DFT results

VNi5 (space group C2/m) | DFT-PBEsol | DOS near EF (about ±0.4 eV) 1.115 states/eV per atom
CaMgGe (space group P4/nmm), As incorporated on the Ge sublattice (As_{Ge}), substituted fraction x = 1/8 | DFT-r2SCAN | substitution energy -0.6 eV
AuGaGeSe4 (space group C2) | DFT-HSE06 | cell volume per atom 25 Å³/atom
Pt2In3 (space group P-3m1), Rh incorporated on the Pt sublattice (Rh_{Pt}), substituted fraction x = 1/12 | DFT-PBEsol | DOS near EF (about ±0.4 eV) 0.269 states/eV per atom
ordered Ga0.625Al0.375P0.625As0.375 (space group Pm), O incorporated on the P sublattice (O_{P}) (site 5 of 5), substituted fraction x = 1/10 | DFT-HSE06 | calculated width of the largest electronic gap close to EF 0.359 eV | calculated E_gap (HOMO-LUMO) 0.359 eV | cell spin magnetic moment 1 μ_B | highest spin magnetic moment among all atomic sites 0.268 μ_B
Ru3CuAl4 (space group Pmmm), Pb incorporated on the Al sublattice (Pb_{Al}) (next to 6 Al and 8 Ru), substituted fraction x = 1/16 | r²SCAN+rVV10+SOC | DOS near EF (about ±0.4 eV) 0.269 states/eV per atom
LaBiRu2O6 (space group R3) | optB88-vdW | DOS near EF (about ±0.4 eV) 0.754 states/eV per atom
Ba2F2BrI (space group P4mm), S incorporated on the Br sublattice (S_{Br}), substituted fraction x = 1/4 | r²SCAN+D3(BJ)-ATM | calculated width of the largest electronic gap close to EF 3.291 eV | calculated E_gap (HOMO-LUMO) 1.162 eV